First-principles data

Crystal; Space group; Theory; Remark; Enthalpy of formation [eV/atom]
Co2NiAg; P4mm; MACE-MPA-0 (machine-learned potential); -; 0.19
triclinic Nb2S9; P-1; DFT-LDA; doubtful: it includes the strain energy of another functional's geometry; -0.75
trigonal Ca2SrO3; P-3m1; MACE-MPA-0+D3(BJ) (machine-learned potential); -; -3.14
trigonal Al2Ga4Ag2Mg3; P-3m1; vdW-DF-cx; doubtful: it includes the strain energy of another functional's geometry; -0.08